| crystal | space group | functional | max. longitudinal piezo coefficient e [C/m²] | max. longitudinal piezo coefficient d [pC/N] | maximum shear piezoelectric coefficient d [pC/N] | magnitude of dh [pC/N] | maximum longitudinal piezoelectric voltage coefficient [mV m/N] | largest electromechanical coupling k_t² [%] |
|---|---|---|---|---|---|---|---|---|
| ferroelectric caesium dihydrogen phosphate | - | DFT-r2SCAN | 0.09 | 4.1 | 7.2 | 2.8 | 78.8 | 0.5 |
| Ti2O2F3 | Cc | r2SCAN+U and HSE06 | 0.93 | 7.2 | 13.0 | 1.8 | 33.8 | 1.9 |
| Be4Te3Se | P-4m2 | DFT-r2SCAN | 0.31 | 2.8 | 5.0 | 0.0 | 38.2 | 1.0 |
| chalcopyrite AlGaAs2 | - | DFT-r2SCAN | 0.17 | 1.5 | 2.6 | 0.0 | 14.1 | 0.2 |
| Cr4AlCoS8 | F-43m, #216 | r2SCAN and HSE06 | 0.20 | 2.0 | 3.4 | 0.0 | 18.2 | 0.2 |
| Y13La3O24 | C2, #5 | DFT-r2SCAN | 0.15 | 1.0 | 1.8 | 0.5 | 8.1 | 0.1 |
| Cu2MgSiSe4 | Pmn21 | DFT-r2SCAN | 0.23 | 3.0 | 4.1 | 0.2 | 35.7 | 0.5 |
| Al5CuS8 thiospinel | - | DFT-r2SCAN | 0.06 | 0.5 | 0.8 | 0.0 | 4.8 | 0.0 |
| lithium iron orthosilicate (Li2FeSiO4) | Pmn2_1, #31 | r2SCAN+U and HSE06 | 1.11 | 11.1 | 14.2 | 2.3 | 134 | 11.2 |
| NbOCl3 | P-421m | r2SCAN+rVV10 and r2SCAN | 0.01 | 0.4 | 2.2 | 0.0 | 7.2 | 0.0 |
| N2H7VO5P | P2_1, #4 | r2SCAN+U+rVV10 and HSE06 | 0.27 | 5.7 | 11.9 | 3.8 | 106 | 1.8 |
| AlLa3Te6 | Cmc2_1, #36 | r2SCAN+rVV10 and r2SCAN | 0.06 | 1.4 | 2.5 | 1.3 | 12.4 | 0.1 |